Sc2Se3 (R-3c, #167) / DD-RSH-CAM+SOC / calculated Eg: 2.10 eV [experiment: Sc2Se3 (Fddd): band gap = 2.13 eV]
Sb2SeY3 (P-3m1, #164) / PET-OMat-S (machine-learned potential) / bulk modulus K: 62 GPa
HfRuI6 (P-31m), +0.75% biaxial strain in the (0001) plane / r²SCAN+D3(BJ) (remark: without LO-TO splitting) / highest-frequency Γ mode without LO–TO splitting: 198 cm-1
MgNb2Ni3 (P4/mmm, #123) / PET-OMat-S (machine-learned potential) / volume: 14.2 Å^3/atom
C3Sn2Ti (P63mc, #186) / PET-MAD-S 1.6+D3(BJ) (machine-learned potential) / lowest zone-centre optic mode frequency (negative when imaginary): 48.97 cm-1 / direction-averaged lattice contribution to the thermal conductivity at 300 K: 71.40 W m⁻¹ K⁻¹ / basal-plane (⊥ c) lattice thermal conductivity at T = 300 K: 87.42 W m⁻¹ K⁻¹ / lattice contribution to the c-axis thermal conductivity at 300 K: 39.34 W m⁻¹ K⁻¹ / mean phonon thermal conductivity κph at 300 K, excluding phonon-isotope scattering: 98.54 W m⁻¹ K⁻¹
Br4Ca (P-1, #2) / r2SCAN / highest Γ-point phonon frequency of the simulation cell: 229.5 cm-1
ordered Hg0.25Cd0.75S0.5Se0.5 (Pmm2, #25) / GW (G0W0 from r²SCAN) / calculated direct gap Eg,dir: 1.070 eV
K2SSe3SnTh (Pm, #6) / HSE06 (remark: doubtful: it includes the strain energy of another functional's geometry) / energy relative to the composition-weighted average of K2ThSnSe4 and K2ThSnS4 in their P2/m forms: -3.610 meV per atom